We ran HSE06 on rhombohedral B5In2N6P in R3m, no. 160 and found that its density of states within about 0.4 eV of the Fermi level is 0.089 states/eV per atom.
When orthorhombic Au2Cu2In2PdPt in C222, no. 21 is calculated with WC, the density of states within about 0.4 eV of the Fermi level is 0.327 states/eV per atom.
We ran PBEsol on La2Cu4ZnHg3 in C222 and found that its density of states within about 0.4 eV of the Fermi level is 0.617 states/eV per atom, its shear modulus (Hill average) is 20.24 GPa, its Young's modulus (Hill average) is 56.32 GPa, its highest zone-centre vibration of the computed cell is 230.4 cm⁻¹, its energy of mixing from LaCu2Zn2 and LaCu2Hg2 in the I4/mmm structure is 3.440 meV/atom and its Poisson's ratio (Hill average) is 0.391.
We ran HSE06 on Y6AlGaN2 in Fm-3m and found that its density of states within about 0.4 eV of the Fermi level is 0.338 states/eV per atom, its shear modulus (Hill average) is 73.22 GPa, its Young's modulus (Hill average) is 174.6 GPa, its highest zone-centre vibration of the computed cell is 440.1 cm⁻¹, its energy of mixing from Y3GaN and Y3AlN in the Pm-3m structure is 0.213 meV/atom and its Poisson's ratio (Hill average) is 0.192.
When tetragonal GeMo2Si7W2 in P4mm, no. 99 is calculated with r2SCAN, the density of states within about 0.4 eV of the Fermi level is 0.098 states/eV per atom.
When CuHgAl4 in P4/mmm is calculated with PBEsol, the density of states within about 0.4 eV of the Fermi level is 0.308 states/eV per atom and the highest zone-centre vibration of the computed cell is 333.5 cm⁻¹.
We ran LDA on Mn8B3C in P422 and found that its density of states within about 0.4 eV of the Fermi level is 1.065 states/eV per atom.
We ran AM05 on orthorhombic AlHf2Rh6Sc3 in Immm, no. 71 ((010)-plane biaxial strain: -3.6%, cell clamped out of plane) and found that its density of states within about 0.4 eV of the Fermi level is 0.594 states/eV per atom.
We ran HSE06 on Ta2CO in P4/mmm and found that its density of states within about 0.4 eV of the Fermi level is 0.347 states/eV per atom.
When tetragonal PdSc2Zn in P4/mmm, no. 123 is calculated with r2SCAN, the density of states within about 0.4 eV of the Fermi level is 0.648 states/eV per atom.
We ran HSE06 on monoclinic Ca2GaNi2 in C2/m, no. 12 and found that its density of states within about 0.4 eV of the Fermi level is 0.394 states/eV per atom.
When orthorhombic AgSn4 in Ccce, no. 68 is calculated with mBEEF, the density of states within about 0.4 eV of the Fermi level is 0.440 states/eV per atom.
When orthorhombic As3Mg3W in Cmcm, no. 63 is calculated with LDA, the density of states within about 0.4 eV of the Fermi level is 0.409 states/eV per atom.
We ran PBEsol on orthorhombic AgAsCu2Se4 in Pmn2_1, no. 31 (same cell size and shape as AgCu2AsS4) and found that its density of states within about 0.4 eV of the Fermi level is 0.551 states/eV per atom.
We ran r2SCAN on monoclinic Au3CuSb8 in C2/m, no. 12 and found that its density of states within about 0.4 eV of the Fermi level is 0.398 states/eV per atom, its highest zone-centre vibration of the computed cell is 172.8 cm⁻¹ and its energy of mixing from CuSb2 and AuSb2 in the Pnnm structure is -3.412 meV/atom.
We ran SOGGA on trigonal CNTaTi in P31m, no. 157 (same cell size and shape as VTaCN) and found that its density of states within about 0.4 eV of the Fermi level is 0.425 states/eV per atom.
When monoclinic HgSe in C2/m, no. 12 is calculated with vdW-DF3-opt2, the density of states within about 0.4 eV of the Fermi level is 0.278 states/eV per atom.
When orthorhombic AlGaYZn2 in F222, no. 22 is calculated with PBEsol, the density of states within about 0.4 eV of the Fermi level is 0.250 states/eV per atom, the highest zone-centre vibration of the computed cell is 305.8 cm⁻¹ and the energy of mixing from YZn2Ga2 and YZn2Al2 in the I4/mmm structure is -3.468 meV/atom.
When Y3Ag2AuCu3In3 in Imm2 is calculated with LDA, the density of states within about 0.4 eV of the Fermi level is 0.385 states/eV per atom.
We ran r2SCAN on orthorhombic Al2Fe in Fmmm, no. 69 (remark: doubtful) and found that its density of states within about 0.4 eV of the Fermi level is 0.333 states/eV per atom, its highest zone-centre vibration of the computed cell is 439.4 cm⁻¹ and its largest spin moment on one atom is 1.549 μB.
We ran LDA on TiSn3Se8 in P2/m and found that its density of states within about 0.4 eV of the Fermi level is 0.322 states/eV per atom.
We ran r2SCAN on triclinic NbSi4Ti in P-1, no. 2 and found that its density of states within about 0.4 eV of the Fermi level is 0.393 states/eV per atom, its highest zone-centre vibration of the computed cell is 460.6 cm⁻¹ and its energy of mixing from NbSi2 and TiSi2 in the Cmcm structure is 5.383 meV/atom.
When tetragonal Nb2S in P4/nmm, no. 129 is calculated with rVV10, the density of states within about 0.4 eV of the Fermi level is 0.627 states/eV per atom and the highest zone-centre vibration of the computed cell is 323.0 cm⁻¹.
When monoclinic Mg5Zr in P2/m, no. 10 is calculated with r2SCAN, the density of states within about 0.4 eV of the Fermi level is 0.617 states/eV per atom and the highest zone-centre vibration of the computed cell is 278.3 cm⁻¹.